When magnesium-site gallium in orthorhombic ordered Mg<sub>0.5</sub>Zn<sub>0.5</sub>O (Pmc2<sub>1</sub>) (an ordered alloy) is calculated with r2SCAN, the net atomic charge of Ga from Bader analysis, defect charge state +1 is 1.91 e.